Simulation summary

amorphous phase of In-Ga-Zn-O with 2:1:2 cation stoichiometry, O atom (bonded to 2 Ga and 1 Zn at 1.86 to 1.99 Å), quenched, defect-free, sample ID 1 by LAK on r2SCAN geometries (remark: such values missed their lab check; a learned potential made the glass; the sign means little, as η is near 1) → ¹⁷O quadrupole coupling C_Q (eQV_zz/h) 3.72 MHz
the gas-phase reaction MoOF4 + Si(OH)3(Si(OH)3) → MoO(Si(OH)3)F3 + SiF(OH)3, second reactant: a molecular model of an oxygen vacancy, which is an Si-Si bond; surface modeled: silica by ωB97X-D3(BJ) → Mo–Si internuclear separation for the new bond in the first-listed product 2.55 Å, MBO(Mo–Si) for the new bond in the first product 0.81, Hirshfeld stockholder charge on the first product's molybdenum atom 0.90 e, length of the newly formed Si–F bond in the second product 1.59 Å, Mayer bond order (MBO) of the newly formed Si–F bond in the second product 1.14, charge on the silicon centre in the second product by Hirshfeld partitioning 0.59 e